Computed values

Compound & Symmetry & Functional & Result & experimental value \\
\hline
MoRuCoAl & Pmmm, no. 47 & PBEsol & mass per unit volume 8.862 g/cm³; mean nearest-neighbour distance 2.578 Å; lattice constant a 2.983 Å; lattice constant b 4.205 Å; lattice parameter c 4.227 Å; mean Mo-site bond distance (CN = 8) 2.582 Å & - \\
cubic perovskite CaVO$_3$ & - & r2SCAN & mass per unit volume 4.274 g/cm³; mean nearest-neighbour distance 2.047 Å; lattice constant a 3.780 Å; mean Ca-site bond distance (CN = 12) 2.673 Å & a = 3.76 Å (cubic perovskite); CaVO3 (perovskite type, Pnma): density 4.291 g/cm³ (X-ray cell volume) \\